DFT results

At the HSE06 ΔSCF on r2SCAN+rVV10 geometries level, a C atom (in C5H7CuO2; bonded to H and 2 C) of the adsorbed product of the step O-H* + Cu(acac)2 → O-Cu(acac)* + Hacac on α-cristobalite SiO2(101) surface with 4.9 single silanol groups per nm² (coverage 0.61 per nm²) (remark: its lab check passed, but had no case like this; the product may have lower forms) shows a C 1s core ionization energy (relative to the vacuum level of the surface with no adsorbate, calibrated using one experimental peak) of 290.25 eV.
According to r2SCAN ΔSCF on r2SCAN+rVV10 geometries, a C atom (in C2H6Ga; bonded to 3 H and Ga; one of 2 alike) of reacted GaMe3 (split into C2H6Ga (on F and O) and CH3 (on Zn)) on fluorinated w-ZnO(10-10), 11.9 F nm⁻² (coverage 0.75 per nm²) (remark: its lab check passed, but had no case like this; the surface is metastable, as it has a lower form; other products may be lower) has a C 1s core ionization energy (relative to the vacuum level of the surface with no adsorbate, calibrated using one experimental peak) of 289.80 eV.
At the PBEsol ΔSCF on r2SCAN+rVV10 geometries level, a C atom (bonded to H, 2 C and Pt; one of 2 alike) of intact adsorbed Pt(MeCp)Me3 on bare β-Si3N4(0001) (coverage 0.67 per nm²) (remark: its lab check passed, but had no case like this; the surface is metastable, as it has a lower form; partly dissociated, with a bond stretched by over 18%; at best metastable, as a reacted form is lower) shows a C 1s core ionization energy (relative to the vacuum level of the surface with no adsorbate, calibrated using one experimental peak) of 290.22 eV.
At the r2SCAN ΔSCF on r2SCAN+rVV10 geometries level, a C atom (in C4F2; bonded to 2 C, and to 3 Ta of the surface) of reacted hexafluorobutadiene (split into 4 × F (on Ta) and C4F2 (on Ta)) on bare Ta(110) (coverage 0.81 per nm²) (remark: its lab check passed, but had no case like this; other products may be lower) shows a binding energy of the C 1s photoemission line (zero at the Fermi level, calibrated using one measured line) of 283.75 eV.
At the HSE06 ΔSCF on r2SCAN+rVV10 geometries level, a C atom (bonded to 2 H, and to Cl and Si of the surface) of intact adsorbed CH2 on Si(100)-(2×1), with one Cl on each dimer atom (coverage 0.85 per nm²) (remark: at best metastable, as a reacted form is lower; less sure, as electrons probably drifted into a level that the hole pulls down) shows a C 1s core ionization energy (relative to the vacuum level of the surface with no adsorbate, calibrated using one experimental peak) of 291.18 eV.
At the HSE06 ΔSCF on r2SCAN+rVV10 geometries level, a C atom (bonded to 2 H and 2 F) of intact adsorbed CH2F2 on hydroxylated m-HfO2(-111) with terminal and bridging OH coverages of 2.3 and 2.3 nm⁻² (coverage 0.76 per nm²) (remark: its lab check passed, but had no case like this; less sure, as electrons probably drifted into a level that the hole pulls down) shows a C 1s core ionization energy (relative to the vacuum level of the surface with no adsorbate, calibrated using one experimental peak) of 295.35 eV.
At the r2SCAN ΔSCF on r2SCAN+rVV10 geometries level, a C atom (in C6H14N; bonded to 3 H and C; one of 4 alike) of the adsorbed product of the step SiH3(NiPr2) → SiH3* + NiPr2* on pristine rutile TiO2(110) (coverage 0.87 per nm²) (remark: its lab check passed, but had no case like this; the product may have lower forms) shows a C 1s core ionization energy (relative to the vacuum level of the surface with no adsorbate, calibrated using one experimental peak) of 289.94 eV.
At the HSE06 ΔSCF on r2SCAN+rVV10 geometries level, a C atom (in C2H5; bonded to 3 H and C) of reacted GaEt3 (split into C4H10Ga (on Ge) and C2H5 (on Si)) on (100)-oriented Si0.5Ge0.5 with a bare surface (tilted dimers, p(2×2) superstructure) (coverage 0.82 per nm²) (remark: its lab check passed, but had no case like this; one random arrangement of the alloy; other products may be lower) shows a C 1s core ionization energy (relative to the vacuum level of the surface with no adsorbate, calibrated using one experimental peak) of 289.37 eV.
According to PBEsol ΔSCF on r2SCAN+rVV10 geometries, a C atom (in C10H9Ru; bonded to 2 C and Ru, and to Pt of the surface) of the adsorbed product of the step RuCp2 → C10H9Ru* + H* (RuCp2 dissociates at a C-H bond of a ring) on Pt(111), with a quarter layer of O in fcc hollows (2×2) (coverage 0.94 per nm²) (remark: its lab check passed, but had no case like this; the program warned about the relaxation's electronic state; the product may have lower forms) has a binding energy of the C 1s photoemission line (zero at the Fermi level, calibrated using one measured line) of 284.49 eV.
At the r2SCAN ΔSCF on r2SCAN+rVV10 geometries level, a C atom (in CF2; bonded to 2 F, and to N and Si of the surface) of reacted CF2 (inserted into a surface Si-N bond) on amorphous Si2N2O with surface densities of 1.7 NH2, 3.4 OH and 3.4 NH per nm² (coverage 0.85 per nm²) (remark: its lab check passed, but had no case like this; one small patch, and a learned potential made the glass; the surface is metastable, as it has a lower form; other products may be lower) shows a C 1s core ionization energy (relative to the vacuum level of the surface with no adsorbate, calibrated using one experimental peak) of 293.98 eV.
At the PBEsol ΔSCF on r2SCAN+rVV10 geometries level, a C atom (in a molecule with no bond to the surface; bonded to 3 H and C; one of 2 alike) of intact adsorbed Ru(EtCp)2 on bare, unpassivated (100) MgO (coverage 0.71 per nm²) (remark: its lab check passed, but had no case like this) shows a C 1s core ionization energy (relative to the vacuum level of the surface with no adsorbate, calibrated using one experimental peak) of 289.45 eV.
According to RPBE ΔSCF on r2SCAN+rVV10 geometries, a C atom (in C5HF4O2; bonded to 2 C and O) of reacted hexafluoroacetylacetone (enol) (split into C5HF4O2 (on Ti), 2 × F (on Ti) and H (on Ti)) on clean (0001) surface of titanium (coverage 0.84 per nm²) (remark: its lab check passed, but had no case like this; other products may be lower) has a binding energy of the C 1s photoemission line (zero at the Fermi level, calibrated using one measured line) of 286.40 eV.
At the r2SCAN ΔSCF on r2SCAN+rVV10 geometries level, a C atom (in C5H5Mg; bonded to H and 2 C; one of 2 alike) of the adsorbed product of the step N-H* + MgCp2 → N-Mg(C5H5)* + CpH on AlN(10-10) surface with every topmost Al capped by one NH2 and every topmost N by one H (coverage 1.08 per nm²) (remark: its lab check passed, but had no case like this; the product may have lower forms) shows a C 1s core ionization energy (relative to the vacuum level of the surface with no adsorbate, calibrated using one experimental peak) of 288.35 eV.
According to PBEsol ΔSCF on r2SCAN+rVV10 geometries, a C atom (in a molecule with no bond to the surface; bonded to N and 3 C; one of 2 alike) of intact adsorbed W(NtBu)2(NMe2)2 on α-Al2O3 (0001) (hydroxylated, bridging OH: 15.3 nm⁻²) (coverage 0.73 per nm²) (remark: its lab check passed, but had no case like this) has a C 1s core ionization energy (relative to the vacuum level of the surface with no adsorbate, calibrated using one experimental peak) of 290.42 eV.
According to RPBE ΔSCF on r2SCAN+rVV10 geometries, a C atom (bonded to H and 2 C, and to Cu of the surface; one of 5 alike) of intact adsorbed aniline on clean (100) surface of copper (coverage 0.99 per nm²) (remark: its lab check passed, but had no case like this) has a binding energy of the C 1s photoemission line (zero at the Fermi level, calibrated using one measured line) of 284.70 eV.
At the r2SCAN ΔSCF on r2SCAN+rVV10 geometries level, a C atom (in C4F3; bonded to F and C, and to O of the surface; C-F 1.33 Å, C-C 1.46 Å, C-surface O 1.21 Å) of reacted hexafluorobutadiene (split into 3 × F (on La) and C4F3 (on La and O)) on clean (0001) surface of hexagonal La2O3 (coverage 0.83 per nm²) (remark: its lab check passed, but had no case like this; other products may be lower; a little less sure, as it converged slowly) shows a C 1s core ionization energy (relative to the vacuum level of the surface with no adsorbate, calibrated using one experimental peak) of 294.21 eV.
At the r2SCAN ΔSCF on r2SCAN+rVV10 geometries level, a C atom (bonded to 3 H and C) of intact adsorbed butanal on hydroxylated (-111) face of monoclinic-phase ZrO2 bearing 4.5 bridging OH groups per square nanometer (coverage 0.75 per nm²) (remark: its lab check passed, but had no case like this; a bond of the surface opens) shows a C 1s core ionization energy (relative to the vacuum level of the surface with no adsorbate, calibrated using one experimental peak) of 289.95 eV.
According to HSE06 ΔSCF on r2SCAN+rVV10 geometries, a C atom (bonded to H and 2 O, and to N of the surface) of intact adsorbed HCOOH on bare GaN(10-10) (coverage 1.01 per nm²) (remark: its lab check passed, but had no case like this; at best metastable, as a reacted form is lower) has a C 1s core ionization energy (relative to the vacuum level of the surface with no adsorbate, calibrated using one experimental peak) of 292.64 eV.
At the HSE06 ΔSCF on r2SCAN+rVV10 geometries level, a C atom (in C5H7O2; bonded to O and 2 C; one of 2 alike) of reacted acetylacetone (enol) (split into C5H7O2 (on Ga) and H (on O)) on hydroxylated β-Ga2O3(010) surface with 5.8 terminal and 5.8 bridging OH groups per nm² (coverage 0.73 per nm²) (remark: its lab check passed, but had no case like this; other products may be lower) shows a C 1s core ionization energy (relative to the vacuum level of the surface with no adsorbate, calibrated using one experimental peak) of 292.35 eV.
According to PBEsol ΔSCF on r2SCAN+rVV10 geometries, a C atom (bonded to 2 H, C and Al; one of 3 alike) of intact adsorbed AlEt3 on bare Ge(100), with buckled dimers (p(2×2)) (coverage 0.78 per nm²) (remark: its lab check passed, but had no case like this; at best metastable, as a reacted form is lower) has a C 1s core ionization energy (relative to the vacuum level of the surface with no adsorbate, calibrated using one experimental peak) of 287.79 eV.
According to PBEsol ΔSCF on r2SCAN+rVV10 geometries, a C atom (in C9H24N3Ti; bonded to 3 H and N; C-N 1.47 Å; one of 2 alike) of reacted Ti(NEtMe)4 (split into C9H24N3Ti (on Si and Ti) and C3H8N (on Ti)) on clean (001)-oriented C54 TiSi2 surface (coverage 0.64 per nm²) (remark: its lab check passed, but had no case like this; the thin slab distorts; the surface is metastable, as it has a lower form; other products may be lower) has a binding energy of the C 1s photoemission line (zero at the Fermi level, calibrated using one measured line) of 285.38 eV.
According to RPBE ΔSCF on r2SCAN+rVV10 geometries, a C atom (bonded to 3 C, and to W of the surface) of intact adsorbed Pt(MeCp)Me3 on clean (110) surface of tungsten (coverage 0.88 per nm²) (remark: its lab check passed, but had no case like this; partly dissociated, with a bond stretched by over 18%; at best metastable, as a reacted form is lower) has a binding energy of the C 1s photoemission line (zero at the Fermi level, calibrated using one measured line) of 284.61 eV.
At the PBEsol ΔSCF on r2SCAN+rVV10 geometries level, a C atom (in CH3In; bonded to 3 H and In) of the adsorbed product of the step InMe2* → InMe* + Me* (earlier: InMe3 dissociates at its bond to Me) on bare TiN(100) (coverage 0.86 per nm²) (remark: its lab check passed, but had no case like this; the program warned about the relaxation's electronic state; the product may have lower forms) shows a binding energy of the C 1s photoemission line (zero at the Fermi level, calibrated using one measured line) of 283.95 eV.
At the r2SCAN ΔSCF on r2SCAN+rVV10 geometries level, a C atom (bonded to 3 H and N; C-N 1.38 Å; one of 3 alike) of intact adsorbed Al(NMe2)3 on Ir(111), with a quarter layer of O in fcc hollows (2×2) (coverage 0.98 per nm²) (remark: its lab check passed, but had no case like this) shows a binding energy of the C 1s photoemission line (zero at the Fermi level, calibrated using one measured line) of 284.71 eV.